Simulation summary

an O vacancy with added 2 H near the interface of amorphous ZrO2 on amorphous Al2O3, 0.1 Å into the amorphous Al2O3 from interface 1 by DFT-r2SCAN (remark: one site in one model; a metastable level in HSE06; the glass itself may hold the carrier; the same calculation in HSE06 missed its lab check) → transition level above valence band of amorphous ZrO2 (+2/+1) 3.62 eV